DFT results

compound; case; functional; O–W–O valence angle [degrees]
gaseous WO2(NEt2)2⁺; doublet, cation of: bis(diethylamido)dioxotungsten; ωB97X-D3(BJ); 112